formula, space group, case, functional, remark, result
cubic BN, -, "N_{i} defect, charge 0, spin 1/2, about D2 symmetry, nucleus: B with 4 N at 1.56 to 1.58 Å, 2.87 Å from the atom with the most spin, mean of 4 alike", DD-PBE0 on HSE06 geometries, -, ¹¹B Fermi contact term A_iso -0.36 MHz; axial part b of the boron-11 hyperfine tensor (where A∥ = a + 2b) 0.71 MHz; ¹¹B quadrupolar coupling constant CQ -0.14 MHz; Voronoi spin population of the atom 0.000 electrons
Si, -, "Si_{i}-B_{Si} complex, charge 0, spin 1/2, about Cs symmetry, nucleus: B with 4 Si at 1.98 to 2.14 Å, part of the defect and with the most spin", HSE, this charge is never the stable one; in a test radical the isotropic part was over 25% off the all-electron value, ¹¹B Fermi contact term A_iso 35.5 MHz; axial part b of the boron-11 hyperfine tensor (where A∥ = a + 2b) 21.2 MHz
quartz (SiO2), "P3221, No. 154", "F_{i}-B_{Si} complex, charge -1, spin 1/2, about C1 symmetry, nucleus: B with 3 O at 1.36 to 1.37 Å, part of the defect, 3.24 Å from the atom with the most spin", HSE, in a test radical the isotropic part was over 25% off the all-electron value, ¹¹B Fermi contact term A_iso -0.09 MHz; axial part b of the boron-11 hyperfine tensor (where A∥ = a + 2b) 0.51 MHz